First-principles data

| formula | case | theory | min. Al-Ni bond distance [Å] | longest Al–Ni bond length [Å] | minimum Al–Al bond length [Å] | max. Al-Al bond distance [Å] | r(Al_surf–F_ads) [Å] |
|---|---|---|---|---|---|---|---|
| bare NiAl (110) substrate | surface Al atom (bonded to 6 Ni and 4 Al, and to F of the adsorbate; 0.1 Å above the adsorbate-free surface's top heavy atom) beside intact adsorbed SiMe3F, coverage 1.08 per nm² | r2SCAN+rVV10 | 2.50 | 2.65 | 2.87 | 3.01 | 2.07 |